Crystal; Symmetry; System; Theory; Remark; Result
AlB₂GaN₄; Cm; -; GGA-PBEsol; doubtful; electron effective mass 0.73 m₀
BiSb; P2/c; -; GGA-PBEsol; -; "shortest Sb–X distance (X in the first shell) 2.929 Å; distance from antimony to the furthest atom in its first coordination sphere 3.504 Å"
CCrNbSi; P4/mmm; -; GGA-PBEsol; -; net magnetic moment μ 0.41 μ_B/atom
GeSi; P6₃/mmc; -; GFN1-xTB (tight binding); -; incompressibility 104 GPa
PdSi₄Ti₂Zr; Pm; ε_biax = +0.5% in the (010) plane; GGA-PBEsol; -; "unit-cell edge length a 5.086 Å; lattice parameter b 3.694 Å; cell parameter along the c axis 6.526 Å; density 5.498 g/cm3; nearest-neighbor distance averaged over all atoms 2.494 Å; shortest Pd–X distance (X in the first shell) 2.453 Å"
HfRh₃; Pm-3m; -; RPBE; -; "DOS within ~0.2 eV of E_F 0.946 states/eV per atom; average Fermi velocity 4.066 10⁵ m/s"
Cd₂HgS₆Zn₃; P3m1; -; Stillinger-Weber (force field); -; frequency of the lowest Γ-point optical mode (negative values denote imaginary frequencies) 37.16 cm-1
LaO₃Y; C2/m; -; mBJ; doubtful; hole effective mass m_h* harmonically averaged over directions 2.381 m₀
BeSeTeZn; P3m1; ε_biax = +1.5% in the (0001) plane; GGA-PBE; -; "strain energy 3.839 meV atom⁻¹; half-trace of the in-plane stress tensor (compression negative) 1.793 GPa"
C₆HfNbW₄; P3m1; -; WC; -; formation energy -0.16 eV/atom
O₇P₂V; P2₁/c; -; RPBE; -; highest spin moment of any atom 1.014 Bohr magnetons
MoNbS₄; P-6m2; -; rev-vdW-DF2; -; frequency of the lowest Γ-point optical mode (negative values denote imaginary frequencies) 30.21 cm-1
MgNiO₂; P-3m1; -; PBEsol+U; doubtful; electron effective mass 2.86 m₀
PbSc₂Se₄; Pnma; -; r2SCANh; -; theoretical min. direct gap 2.318 eV
beta-P₂W; -; -; GGA-PBE; -; formation energy -0.40 eV/atom
SnC; R3m; -; GGA-PBEsol; -; theoretical E_g 0.84 eV